Calculated properties

## barium platinum indium oxide (Ba2PtInO6) (space group Fm-3m), C atom occupying an O lattice site, 1 out of 24
r2SCAN+D3(BJ)-ATM results
energy of substitution: 5.3 eV